Simulation summary

formula; space group; functional; result
ScCrN2; R-3m; DFT-HSE06; calculated bandgap 2.47 eV
Ni₁₄CuGe; Amm2; DFT-r2SCAN; "volume magnetization μ_0M 0.59 T; Fermi-level spin polarization -70 %"